Simulation summary

- orthorhombic BeCd2O3 in Cmc21, no. 36, (110) surface, 5.0 Å slab: r2SCAN+D3(BJ)-ATM surface energy γ 1.47 J/m^2
- MgAgCu2 in I-4m2, (100) surface, 3.8 Å film: DFT (LDA) (remark: doubtful: it includes the strain energy of another functional's geometry) surface energy γ 1.32 J/m^2
- TiIrCoAl in P4mm, (110) surface, 4.3 Å film: DFT-HSE06 (remark: doubtful: it includes the strain energy of another functional's geometry) surface energy γ 2.04 J/m^2
- Y2Sc2AlN5 in C2/m, (100) surface, 9.4 Å film: DFT-PBEsol surface energy γ 2.92 J/m^2
- hexagonal Mg3La3Au2In in P-62m, no. 189, (10-10) surface, 19.6 Å slab: DFT-r2SCAN surface energy γ 1.03 J/m^2
- tetragonal MnFeCoNi in I-4m2, no. 119, (100) surface, 3.5 Å slab: DFT-PBEsol surface energy γ 2.72 J/m^2
- Heusler TiCo2Sn in Fm-3m, (110) surface, 4.2 Å film: SevenNet-l3i5 (machine-learned potential) surface energy γ 1.22 J/m^2
- tetragonal Sc5Ni4Zn in P4/mmm, no. 123, (101) surface, 12.4 Å slab: DFT-HSE06 (remark: doubtful: it includes the strain energy of another functional's geometry) surface energy γ 1.78 J/m^2